DFT results

Q: What does r²SCAN+rVV10 give for an isolated slab with 2 metal-atom layers built from bulk P21/c Hf₀.₅Zr₀.₅O₂ in the (001) orientation (Hf and Zr ordered in alternating planes, 2 × (O → 2 F) per face per 27 Å² surface cell) (remark: not checked against measurements)?
A: The diagonal component of the surface stress tensor along the 5.11 Å cell edge (tension positive) is -0.13 N/m, the surface stress perpendicular to the 5.11 Å cell edge (tensile positive) is -0.55 N/m and the surface shear stress magnitude along the 5.11 Å cell vector is 1.19 N/m.